Formula & Symmetry & System & Method & Remark & Result \\
\hline
Mn3Sr2O8 & No. 12 & temperature: 600 K & r²SCAN+U & - & frequency below which phonons contribute 50% of κ_L 73 cm⁻¹; frequency below which phonons contribute 90% of κ_L 217 cm⁻¹ \\
AgGeF5 & C2/c & holes & HSE06+SOC & The holes are so heavy that they may hop rather than move in bands, which the calculation assumes & absolute Seebeck coefficient S(T = 300 K) at doping level N = 1e+18 cm⁻³ 861 uV/K; absolute Seebeck coefficient S(T = 300 K) at doping level N = 1e+19 cm⁻³ 663 uV/K; absolute Seebeck coefficient S(T = 300 K) at doping level N = 1e+20 cm⁻³ 464 uV/K; absolute Seebeck coefficient S(T = 300 K) at doping level N = 1e+21 cm⁻³ 264 uV/K \\
Li6WN4 & P42/nmc & - & DFT (r2SCAN) & - & W–N nearest-neighbor distance 1.88 angstrom; Li–N nearest-neighbor distance 2.03 angstrom \\
Mg2GaO5B & No. 55 & - & DFT (r2SCAN) & - & fixed-lattice el-ph contribution to dE_g/dT at room temperature -0.71 meV/K; electron-phonon zero-point renormalization of the band gap (fixed lattice) -650 meV; explicit electron-phonon contribution to the E_g shift at room temperature (zero-point plus thermal) -752 meV \\
Mg2OS & No. 59 & - & DFT (r2SCAN) & - & temperature coefficient of the conduction band edge at room temperature (fixed lattice) -0.21 meV/K; ZPR_c at fixed lattice constants -124 meV; CBM renormalization at room temperature without thermal expansion -157 meV \\
ScMg2BiO6 & No. 146 & - & DFT (r2SCAN) & - & wavenumber of the most intense infrared band 450 cm⁻¹; maximum IR mode intensity 1668 km/mol; infrared intensity sum 8168 km/mol; maximum polar-mode LO frequency ω_LO 684 cm⁻¹ \\
PtGeSe & No. 29 & - & HSE06+SOC & - & intrinsic carrier conc. (T = 600 K) 7.7e+15 per cm³; intrinsic carrier conc. (T = 900 K) 3.3e+17 per cm³ \\
InGaN2 & Pmc21 & - & DFT (r2SCAN) & - & specific heat c at room temperature 0.352 J/(g K) \\
Er4Ba3O9 & No. 155 & - & DFT (r2SCAN) & - & mean onsite force constant of the barium atoms 91 N/m; mean onsite force constant of the erbium atoms 278 N/m; mean onsite force constant of the oxygen atoms 141 N/m \\
WYN3 & No. 40 & n-type conduction & r²SCAN+SOC & - & (S²σ/τ)_max at room temperature 7.6 ×10¹⁰ W/(m K² s); (S²σ/τ)_max at T = 600 K 14 ×10¹⁰ W/(m K² s); (S²σ/τ)_max at T = 900 K 20 ×10¹⁰ W/(m K² s) \\
BiLaO3 & No. 62 & - & DFT (r2SCAN) & - & ε_∞ 4.86; phonon contribution to the static permittivity 22.7; real part of the refractive index 2.20; optical birefringence 0.070; reflectance in the transparent region below the gap 0.141; electronic dipole polarizability 11.6 Å³ per formula unit \\
Sn2Zn2SbP3 & No. 5 & p-type transport & r²SCAN+SOC & The undoped crystal's own electrons and holes change the coefficient by 10 μV/K or more up to 10¹⁸ per cm³ at 900 K, and the second set's often at heavier doping and lower temperature too. Those values hang on the gap, and on giving electrons and holes the same relaxation time. r2SCAN usually makes a gap too narrow. HSE06 gives these bands a gap of 1.00 eV & (PF/τ)_max (300 K, abs(S) ≥ 100 μV/K) 6.0 ×10¹⁰ W/(m K² s); (PF/τ)_max (600 K, abs(S) ≥ 100 μV/K) 30 ×10¹⁰ W/(m K² s) \\
stannite Cu2CdGeSe4 & I-42m & - & HSE06+SOC & - & intrinsic carrier conc. (T = 600 K) 4.9e+15 per cm³; intrinsic carrier conc. (T = 900 K) 1.5e+17 per cm³ \\
Co3Mg2O8 & No. 2 & - & r²SCAN+U & - & phonon free energy F_ph(50 K) 81 meV per atom; phonon free energy F_ph(100 K) 80 meV per atom; phonon free energy F_ph(200 K) 75 meV per atom; phonon free energy F_ph(298 K) 65 meV per atom; phonon free energy F_ph(600 K) -1 meV per atom; phonon free energy F_ph(1000 K) -143 meV per atom \\
MoW3Te2Se6 & No. 187 & - & r²SCAN+rVV10 & - & phonon free energy F_ph(50 K) 33 meV per atom; phonon free energy F_ph(100 K) 30 meV per atom; phonon free energy F_ph(200 K) 12 meV per atom; phonon free energy F_ph(298 K) -16 meV per atom; phonon free energy F_ph(600 K) -144 meV per atom; phonon free energy F_ph(1000 K) -374 meV per atom \\
CuK5PoO2 & No. 123 & temperature: 300 K & r²SCAN+rVV10 & - & a-axis lattice thermal conductivity 1.8 W/mK; lattice thermal conductivity along [010] 1.8 W/mK; κ_lat (c axis) 1.5 W/mK \\
CrMnLaCaO6 & No. 7 & - & r²SCAN+U and HSE06 & signs depend on the cell's orientation & e11 component of the piezoelectric stress tensor 0.28 C/m²; e12 component of the piezoelectric stress tensor -0.12 C/m²; e13 component of the piezoelectric stress tensor -0.25 C/m²; e15 component of the piezoelectric stress tensor -0.05 C/m²; e24 component of the piezoelectric stress tensor 0.04 C/m²; e26 component of the piezoelectric stress tensor 0.00 C/m² \\
ZrCu2Te3 & No. 12 & - & HSE06+SOC & - & undoped Seebeck coefficient along the third-best conducting direction at room temperature 10 uV/K; undoped Seebeck coefficient along the third-best conducting direction at 600 K 36 uV/K; undoped Seebeck coefficient along the third-best conducting direction at 900 K 74 uV/K \\
ZnCd2Te2Se & No. 36 & p-type transport & r²SCAN+SOC & - & absolute Seebeck coefficient S(T = 600 K) at doping level N = 1e+18 cm⁻³ 558 uV/K; absolute Seebeck coefficient S(T = 600 K) at doping level N = 1e+19 cm⁻³ 364 uV/K; absolute Seebeck coefficient S(T = 600 K) at doping level N = 1e+20 cm⁻³ 193 uV/K; absolute Seebeck coefficient S(T = 600 K) at doping level N = 1e+21 cm⁻³ 63 uV/K \\
NaCl-type tin arsenide & - & - & DFT (r2SCAN) & - & relative increase in electrical resistivity with temperature at room temperature 0.35 % per K; electrical resistivity at 77 K 1.7 μΩ cm; resistivity of a 8 nm nanowire along the most favorable of the three axes at room temperature 16 μΩ cm; current-weighted electron mean free path at room temperature 10 nm; transport relaxation time τ_tr (Drude model, 300 K) 6.7 fs; κ_e (Wiedemann–Franz, 300 K) 78 W/mK \\
ZnErAsO & No. 129 & p-type transport & r²SCAN+SOC & - & (S²σ/τ)_max at room temperature 26 ×10¹⁰ W/(m K² s); (S²σ/τ)_max at T = 600 K 64 ×10¹⁰ W/(m K² s); (S²σ/τ)_max at T = 900 K 96 ×10¹⁰ W/(m K² s) \\
Ba3MnSb2O6 & P-3m1 & at 300 K & r²SCAN+U & - & phonon frequency below which 50% of the heat is carried for a grain size of 100 nm 55 cm⁻¹; phonon frequency below which 90% of the heat is carried for a grain size of 100 nm 161 cm⁻¹ \\
Mn3GeC & I4/mcm & - & DFT (r2SCAN) & - & root-mean-square displacement of Mn along one axis at 298 K 0.067 angstrom; root-mean-square displacement of Ge along one axis at 298 K 0.072 angstrom; root-mean-square displacement of C along one axis at 298 K 0.069 angstrom \\
Sc2S3 & C2/m & - & DFT (r2SCAN) & - & root-mean-square displacement of Sc along one axis at 0 K 0.047 angstrom; root-mean-square displacement of S along one axis at 0 K 0.050 angstrom \\